With HISS, we obtain for an O vacancy with added Cl near the SiO2/Si3N4 interface (0.2 Å into the amorphous Si3N4 from interface 1) (remark: one site in one model; a metastable level in HSE06; the defect moves or rebonds away from this site; the same calculation in HSE06 missed its lab check) a (0/-1) charge transition level above the VBM of amorphous Si3N4 of 2.02 eV.